{"formula": "Pt2W", "sg": "Immm, no. 71", "case": "spin-orbit: if heavy", "xc": "the Boltzmann equation for a metal (r2SCAN, scaled by Ziman's formula, with PBEsol's spin-orbit correction)", "Ziman resistivity ρe-ph at T = 77 K (r²SCAN plus SOC correction, if any) [μΩ·cm]": 3.40}
{"formula": "Cd5MgBa3As6", "sg": "I-4m2, no. 119", "xc": "HSEsol", "computed smallest direct gap [eV]": 0.44, "bandgap calculated with spin–orbit coupling (SOC) [eV]": 0.39, "ρ_calc [g/cm³]": 6.30, "energy above the lowest-energy combination of other phases [meV atom⁻¹]": 56}
{"formula": "Ga2HgS2", "sg": "P-6m2, no. 187", "xc": "HSE06", "computed smallest direct gap [eV]": 1.65}
{"formula": "Nb2MoC2Cl2", "sg": "R-3m", "xc": "r2SCAN, from the optical spectrum", "Drude plasma energy ħω_p [eV]": 2.71}
{"formula": "CaNH", "sg": "R3m, no. 160", "xc": "vdW-DF3-opt2", "net magnetization [μB/atom]": 0.00}
{"formula": "NbVO5", "sg": "Cm", "xc": "DD-r2SCANH with spin-orbit coupling", "energy by which the lowest direct gap exceeds the band gap with the DD-r2SCANH functional [eV]": 0.31}
{"formula": "Ca3SrSi4", "sg": "Pmm2, no. 25", "xc": "r2SCAN, with independent particles", "film extinction coefficient at 365 nm": 2.30, "film refractive index at 365 nm": 2.94}
{"formula": "Li3Pt4Al", "sg": "Im-3m", "xc": "r²SCAN", "net magnetization [μB/atom]": 0.00}
{"formula": "Ag10Mg3Y4", "sg": "Cmce, no. 64", "xc": "r²SCAN", "cell volume per atom [Å3/atom]": 20.6}
{"formula": "Hf3AsSe2", "sg": "P-62m, no. 189", "xc": "phonons alone in r2SCAN, at 300 K", "r2SCAN electron mean free path at 300 K [nm]": 5.9}
{"formula": "KAuS", "sg": "Cmcm", "xc": "r²SCAN", "compression modulus [GPa]": 18}
{"formula": "beta-LiPb", "sg": "Pm-3m", "xc": "r2SCAN, from the optical spectrum", "Drude plasma energy ħω_p [eV]": 9.57}
{"formula": "BaGeN2(0 1 0)", "sg": "Cmce, no. 64", "xc": "r²SCAN", "ionization energy [eV]": 1.96}
{"formula": "Mg2Ga2C5N10", "sg": "P-1, no. 2", "xc": "r2SCANh", "formation energy per atom [eV atom⁻¹]": -0.32}
{"formula": "In2Ru", "sg": "Fddd, no. 70", "xc": "r2SCAN+rVV10", "formation energy per atom [eV atom⁻¹]": -0.05}
{"formula": "ScYB2N4", "sg": "R-3m, no. 166", "xc": "r²SCAN", "computed smallest direct gap [eV]": 3.38}
{"formula": "Ni3CoSi8", "sg": "Cmmm, no. 65", "xc": "r²SCAN", "cell volume per atom [Å3/atom]": 12.8}
{"formula": "Ti3Ca2O8", "sg": "R-3m, no. 166", "xc": "PBE0", "remark": "without LO-TO splitting", "highest Γ-point phonon frequency [cm-1]": 693}
{"formula": "monoclinic CoGe", "xc": "PBEsol", "formation energy per atom [eV atom⁻¹]": -0.29}
{"formula": "CdBiTeI3", "sg": "P3m1, no. 156", "case": "temperature: 900, bands: hse06, carriers: electrons, doping: 19", "xc": "strained cells' stresses (r2SCAN)", "P-wave modulus (AMSET input) [GPa]": 21}
{"formula": "W3Ca2O8", "sg": "Cm, no. 8", "xc": "r2SCAN+U", "cell volume per atom [Å3/atom]": 12.6}
{"formula": "Ge5As4P25", "sg": "P-1", "xc": "HSE06", "computed energy band gap [eV]": 0.84}
{"formula": "β-SnSe", "xc": "rev-vdW-DF2", "net magnetization [μB/atom]": 0.00}
{"formula": "TaCoO4", "sg": "P-421m, no. 113", "case": "temperature: 300", "xc": "r²SCAN", "lattice thermal conductivity κL in the c direction at 300 K from the phonon BTE with the r2SCAN functional [W m⁻¹ K⁻¹]": 17.05}
{"formula": "AlCu6Si", "sg": "Pmm2, no. 25", "xc": "r²SCAN", "computed energy band gap [eV]": 0.00}
{"formula": "YTlTe2", "sg": "R-3m, no. 166", "xc": "HSE06", "computed energy band gap [eV]": 1.15}
{"formula": "orthorhombic ZnSiN2", "sg": "Pna21", "xc": "r²SCAN", "compression modulus [GPa]": 214}
{"formula": "Al4ZnON4", "sg": "P63mc, no. 186", "xc": "r²SCAN", "ρ_calc [g/cm³]": 3.84, "energy above the lowest-energy combination of other phases [meV atom⁻¹]": 3, "cohesive energy [eV atom⁻¹]": 5.44}
{"formula": "YRh3Ga2", "sg": "Imma", "xc": "r²SCAN", "compression modulus [GPa]": 157}
{"formula": "WBaS4", "sg": "I41/a, no. 88", "xc": "G0W0@r2SCAN", "computed lowest direct QP bandgap (G0W0, before subtracting the exciton binding energy) [eV]": 2.90}
{"formula": "SnTiO4", "sg": "Pnc2, no. 30", "case": "gap: HSE06, wavelength: 589, thickness: 500", "xc": "an independent-particle absorption spectrum (r2SCAN, shifted to HSE06's gap)", "computed blueshift of the optical absorption onset from the electronic band gap [eV]": 0.10, "index of refraction n for 589 nm light": 2.20, "birefringence at 589 nm": 0.106}
{"formula": "Mn2NiCuO6", "sg": "P1, no. 1", "xc": "r2SCAN+U", "rigidity modulus [GPa]": 73, "Young's modulus E [GPa]": 196}